Simulation summary

Cs$_2$PbF$_4$ [I4/mmm] | r2SCAN | net magnetic moment μ 0.00 μB per atom
LiCaSb [P$\bar{6}$2m], carriers: both | a calculation of masses (PBEsol's bands fitted to HSE06's, with spin-orbit coupling) | HSE06 minimum direct CB1–CB2 splitting near the CBM 0.02 eV | avg. m$_h$* at the HSE06 level 0.40 mₑ | m$_h$* in the lightest direction (HSE06) 0.25 mₑ | m$_h$* in the heaviest direction (HSE06) 0.57 mₑ | m*$_{DOS}$,h (HSE06) 0.39 mₑ | assured HSE06 hole DOS effective mass 0.39 mₑ